Calculated properties

[r²SCAN] reduced-density amorphous InGaZnO4 (ρ = 4.75 g cm⁻³), O atom (neighbours Zn at 1.88 Å (which has 3 O), Zn at 1.92 Å (4 O), In at 2.08 Å (6 O); 2.48 Å from the defect) with the most spin in its sphere at interstitial H (charge 0; as H on metal; nearest metals Zn at 1.6 Å, In at 2.1 Å, Zn at 3.2 Å, In at 3.5 Å and Ga at 3.6 Å) (remark: a learned potential made the glass; the structure isn't a minimum in HSE06; this form is never the stable one in HSE06): l = 0 component of the spin population in the atom's PAW augmentation sphere = 0.005 electrons, p-electron spin moment of the atom within its PAW sphere = 0.165 electrons